Computed values

Ga2NAs (P3m1) | DFT (PBE) | density of states within about 0.2 eV of the Fermi level 0.139 states/eV per atom
Li2MnV3O8 (R3m), -0.5% [0001] uniaxial strain | DFT (PBE) | magnetic moment 0.57 μB/atom
akimotoite (magnesium metasilicate), biaxially strained by -2% in the (0001) plane | HSE06 hybrid DFT | theoretical band gap 8.02 eV [experimental value: unstrained MgSiO3 (enstatite, Pbca): band gap = 8.8 eV (300 K, normal-incidence specular reflectance)]
HfVN2 (P-6m2) | vdW-DF-cx | density of states within about 0.2 eV of the Fermi level 0.460 states/eV per atom | mean Fermi velocity 3.205 10⁵ m/s